First-principles data

The (001) face of cobaltite (cobalt arsenide sulfide) (outermost layer As, subsurface Co) was studied in r2SCAN meta-GGA, where its work function equals 5.04 eV. An O-on-Br substitution in Cu₃P₄S₃Br₃ [Pnma, #62] (Wyckoff position 8d at (0.2, 0.05, 0.84)) was studied in r2SCAN with HSE06 band edges, where its no. of unpaired electrons for defect charge +1 equals 0.00, its no. of unpaired electrons for defect charge 0 equals 1 and its no. of unpaired electrons for defect charge -1 equals 0.00. Within r2SCAN meta-GGA, a random alloy of Ti2AlC0.5N0.5 [P63/mmc] is found to have a cell volume per atom of 13.4 Å³ per atom. A Mg-on-Al substitution in GaAlO₃ [Pna2₁, #33] (Wyckoff position 4a (0.19, 0.16, 0.41)) was studied in r2SCAN with HSE06 band edges (remark: further charges may be stable), where its zero-phonon line for electron capture in charge state 0 equals 3.42 eV, its lattice reorganization energy λ (e⁻ capture, initial q = 0) equals 1.45 eV, its ⟨ħω⟩ (e⁻ capture, initial q = 0) equals 66 meV, its lower bound to the Huang-Rhys S factor for electron capture at a centre in charge state 0 equals 22.0, its classical barrier height Eb for radiationless electron capture at defect charge 0 equals 0.66 eV and its luminescence peak if a centre of charge 0 captures an electron radiatively equals 1.96 eV. The (101̄1) face of HoD3-type samarium(III) hydride (outermost layer 2 H, subsurface H and Sm, from the bulk band edges) was studied in HSE06 hybrid DFT (remark: 4f levels left out), where its valence band maximum below the vacuum level equals 4.32 eV. Within r2SCAN+rVV10, a neutral vacant Se site in wurtzite magnesium selenide [P6₃mc, #186] (Se-rich conditions) is found to have an unrelaxed formation energy E_f of 4.91 eV and a change in net magnetisation of 0.0 μ_B. Within DD-RSH-CAM, a vacant N site in ZnAlON [Pmc2₁, #26] (remark: further charges may be stable) is found to have a (+3/+1) level relative to the valence band maximum of 1.33 eV, a (+3/+1) level's depth below the conduction band minimum of 3.13 eV, a (+1/0) level relative to the valence band maximum of 4.11 eV, a (+1/0) level's depth below the conduction band minimum of 0.35 eV, a (0/-1) level relative to the valence band maximum of 4.39 eV and a (0/-1) level's depth below the conduction band minimum of 0.07 eV. Within r2SCAN+rVV10 with HSE06 band edges, an In-on-Sn substitution in K₃PaSn₂S₆ [C2/m, #12] is found to have a zero-phonon line for electron capture in charge state 0 of 1.05 eV, a lattice reorganization energy λ (e⁻ capture, initial q = 0) of 0.47 eV, a ⟨ħω⟩ (e⁻ capture, initial q = 0) of 21 meV, a lower bound to the Huang-Rhys S factor for electron capture at a centre in charge state 0 of 22.2, a classical barrier height Eb for radiationless electron capture at defect charge 0 of 0.18 eV and a luminescence peak if a centre of charge 0 captures an electron radiatively of 0.58 eV. The random-alloy phase of W₃.₇₅Ta₁.₂₅Si₃ [I4/mcm, #140] was studied in r2SCAN meta-GGA, where its cell volume per atom equals 14.6 Å³ per atom. Within r2SCAN meta-GGA, the (110) face of ReAl₆ [Cmcm, #63] (outermost layer Al, subsurface 2 Al) is found to have an out-of-plane displacement of outer aluminum atoms (positive away from the slab centre) of -0.35 Å. Within HSE06 hybrid DFT, the (110) face of cobalt(II) orthovanadate [Cmc2₁, #36] (outermost layer O, subsurface half a layer of O and CoVO, from the bulk band edges) is found to have a CBM depth below vacuum of 4.70 eV. Within HSE06 hybrid DFT, the (110) face of vacancy-ordered double perovskite caesium hexachloroplatinate (outermost layer 2 Cl, subsurface Cs₂PtCl₂, from the bulk band edges) is found to have a valence band maximum below the vacuum level of 8.06 eV. Within r2SCAN+rVV10 with HSE06 band edges, Al on Si's site in Cu2HgSiTe3S [Cm] is found to have a (0/-1) level relative to the valence band maximum of 0.02 eV and a (0/-1) level's depth below the conduction band minimum of 0.77 eV. Within HSE06 hybrid DFT, Lu on Hf's site next to N on O's site in monoclinic HfO2 [P21/c] is found to have a binding energy Eb (EF = Ev + Eg/2, energy cost of separating the pair) of -0.40 eV, a binding energy Eb (n-type limit, EF = Ec, energy cost of separating the pair) of -0.40 eV and a binding energy Eb (neutral defects, energy cost of separating the pair) of 1.48 eV. A native Mg interstitial in SrMgSi [Pnma, #62] was studied in HSE06 hybrid DFT (remark: further charges may be stable), where its (+2/+1) level relative to the valence band maximum equals 0.32 eV, its (+2/+1) level's depth below the conduction band minimum equals 0.03 eV, its (+1/0) level relative to the valence band maximum equals 0.35 eV and its (+1/0) level's depth below the conduction band minimum equals 0.00 eV. A pair of Ba_Y and Y_Ba antisite defects in Ba₂YFe₃O₈ [P4/mmm, #123] (charge: 0) was studied in r2SCAN+U, where its site-exchange energy for two neighboring atoms equals 1.61 eV. A native O interstitial in hexagonal InGaO₃ [P6₃/mmc, #194] was studied in HSE06 hybrid DFT, where its (+2/+1) level relative to the valence band maximum equals 0.65 eV, its (+2/+1) level's depth below the conduction band minimum equals 2.63 eV, its (+1/0) level relative to the valence band maximum equals 1.07 eV, its (+1/0) level's depth below the conduction band minimum equals 2.21 eV, its (0/-2) level relative to the valence band maximum equals 2.74 eV and its (0/-2) level's depth below the conduction band minimum equals 0.54 eV. Within HSE06 hybrid DFT, the (100) face of half-Heusler ErAuSn (outermost layer half a layer of Au, subsurface ErSn, from the bulk band edges) (remark: 4f levels left out) is found to have a valence band maximum below the vacuum level of 3.88 eV. Within r2SCAN meta-GGA, AgMo₆S₈ Chevrel phase is found to have a cell volume per atom of 18.3 Å³ per atom. Within r2SCAN with HSE06 band edges, a vacant F site in BaWTeO₅F₂ [P2₁/c, #14] (4e site at (0.42, 0.03, 0.6), most favorable growth conditions for the defect) (remark: further charges may be stable) is found to have a defect formation energy ΔHD,q (q = +1, EF = EV) of -1.69 eV and a defect formation energy ΔHD,q (q = 0, EF = EV) of 1.66 eV. The (110) face of CuZnCr₄Se₈ [F4̄3m, #216] (outermost layer half a layer of Se, subsurface half a layer of Cr, half a layer of Se and CuZnCr₂Se₄) was studied in r2SCAN meta-GGA, where its out-of-plane displacement of outer selenium atoms (positive away from the slab centre) equals 0.09 Å. Within r2SCAN+rVV10, ordered Mg₀.₇₅Cd₀.₂₅Br₂ [R3̄m, #166] is found to have a single-layer thickness (outermost atoms, center to center) of 3.05 Å, a strain ε of the layer when freed from the bulk of 0.0 %, a bulk interlayer spacing of 6.29 Å and a minimum interlayer atom–atom distance of 3.90 Å. P vacancy in SrCa4P8 [C2/m] (site 4i at 0.45 0 0.34) was studied in HSE06 hybrid DFT, where its (+1/0) level relative to the valence band maximum equals 1.84 eV and its (+1/0) level's depth below the conduction band minimum equals 0.03 eV. Within r2SCAN meta-GGA, Mo migration by the interstitial mechanism in GaP (zinc-blende, charge 0) (remark: If the spin changes on the way, to 4 unpaired electrons, the barrier in r2SCAN could be as low as 1.72 eV; If the spin changes on the way, to 4 unpaired electrons, the barrier in HSE06 could be as low as 1.74 eV; If the spin changes on the way, to 2 unpaired electrons, the barrier in r2SCAN in the smaller cell could be as low as 2.10 eV) is found to have an Em (3D) of 2.35 eV.